## Y2C3N6 [#12], +2.4% biaxial strain in the (001) plane
DD-r2SCANH results
computed VBM–CBM gap: 4.42 eV

## ordered CuGa0.5Al0.5S2 [#82]
WC results
computed VBM–CBM gap: 1.53 eV

## intermetallic V3Mo3Sn2 [#148]
HSE12 results
computed VBM–CBM gap: 0.00 eV

## intermetallic TaAl5 [#155]
HSEsol results
computed VBM–CBM gap: 0.00 eV

## Ag2InGa4 [C2/m]
r²SCAN results
computed VBM–CBM gap: 0.00 eV

## ScBr2I [#12]
rev-vdW-DF2 results
computed VBM–CBM gap: 2.29 eV

## manganese iron silicide (MnFe3Si4) [#146]
GGA-PBEsol results
computed VBM–CBM gap: 0.00 eV

## wakefieldite (yttrium orthovanadate)
r²SCAN results
computed VBM–CBM gap: 3.30 eV
measured: band gap = 3.7 eV (host lattice of activated phosphor)